First-principles data

[r2SCAN] amorphous InGaZnO4 with no surface termination, recoil ejection of Zn from the surface, kick along the outward normal to the Zn atom, which has 3 Zn-O bonds to the surface and lies 1.55 Å below the highest atom, 1.16 nm² cell at 0 K (remark: a learned potential made the glass): ⟨d(Zn-O)⟩ to the surface before the kick = 1.92 Å, net Bader charge of the kicked zinc atom prior to recoil = 1.25 e, avg. Bader charge (bonded O neighbors, pre-kick) = -1.24 e